First-principles data

## (100) Al2NiPt surface in I4/mmm, 10.4 Å film
DFT-PBEsol results
surface formation energy: 1.52 J/m²

## (110) cubic indium phosphide surface in F-43m, 6.3 Å film
DFT-r2SCAN results
remark: doubtful: it includes the strain energy of another functional's geometry
surface formation energy: 0.77 J/m²
lab value: surface energy 0.86 J/m² ((110) face, fracture surface energy)

## CuPt-ordered Ga2AsSb in R3m, (11-20) surface, 4.2 Å film
DFT-PBE results
surface formation energy: 0.38 J/m²

## (101) AuAg surface in P4/mmm, 14.1 Å film
PET-OMAD-S (machine-learned potential) results
surface formation energy: 0.99 J/m²

## (110) zinc-blende cadmium telluride surface, 9.4 Å film
LAK results
remark: doubtful: it includes the strain energy of another functional's geometry
surface formation energy: 0.29 J/m²

## (100) PdCs2I6 surface in I4/mmm, 9.2 Å film
DFT-r2SCAN results
surface formation energy: 0.13 J/m²

## (11-20) rhombohedral lanthanum aluminate surface, 10.7 Å film
r²SCAN+D3(BJ)-ATM results
surface formation energy: 1.71 J/m²

## (110) zinc-blende aluminum nitride surface, 20.1 Å film
DFT-PBEsol results
surface formation energy: 2.43 J/m²

## (110) body-centered cubic lithium surface, 4.9 Å film
DFT-PBEsol results
surface formation energy: 0.52 J/m²

## (0001) rhenium surface in P63/mmc, 4.5 Å film
WC results
surface formation energy: 2.90 J/m²

## (10-10) wurtzite magnesium oxide surface, 8.6 Å film
DFT-PBEsol results
surface formation energy: 1.38 J/m²
lab value: MgO (Fm-3m): mean surface energy 0.957 J/m² (surface free energy, from surface enthalpy and entropy, powder heat capacity calorimetry)

## (001) nickel diantimonide surface in Pnnm, 7.8 Å film
DFT-PBE results
surface formation energy: 0.83 J/m²

## (110) Mo3W4 surface in I4/mmm, 11.1 Å film
DFT-r2SCAN results
surface formation energy: 3.36 J/m²

## ZrTiSi4 in F222, (110) surface, 8.6 Å film
DFT-PBE results
surface formation energy: 1.98 J/m²

## (11-20) hexagonal molybdenum phosphide surface, 6.5 Å film
rev-vdW-DF2 results
remark: doubtful: it includes the strain energy of another functional's geometry
surface formation energy: 2.67 J/m²

## stishovite (silica) in P42/mnm, (100) facet, 6.3 Å film
LAK results
remark: doubtful: it includes the strain energy of another functional's geometry
surface formation energy: 1.31 J/m²
lab value: SiO2 (amorphous): mean surface energy 0.259 J/m² (296 K, surface enthalpy, dried precipitated silica gel, heat of solution calorimetry)

## (010) Ge2N2O surface in Cmc21, 5.8 Å film
PBE+D3(BJ) results
remark: doubtful: it includes the strain energy of another functional's geometry
surface formation energy: 1.63 J/m²

## Pd3Li in Pm-3m, (111) surface, 4.5 Å film
DFT-PBE results
surface formation energy: 1.19 J/m²

## (001) Ru2GeSi surface in P21, 14.3 Å film
PET-OMAD-S (machine-learned potential) results
surface formation energy: 2.43 J/m²

## (110) CuPt3 surface in Pmmm, 9.0 Å film
MACE-MPA-0 (machine-learned potential) results
surface formation energy: 1.50 J/m²

## (010) NbScSi2 surface in Pmc21, 15.6 Å film
DFT-PBE results
surface formation energy: 1.91 J/m²

## (110) WSiO4 surface in I41md, 4.3 Å film
DFT-PBEsol results
surface formation energy: 0.92 J/m²

## (100) In2Sc2YN5 surface in C2/m, 14.0 Å film
DFT-PBEsol results
surface formation energy: 2.28 J/m²

## (100) CdBaSbF surface in P4/nmm, 7.0 Å film
DFT-PBE results
surface formation energy: 0.49 J/m²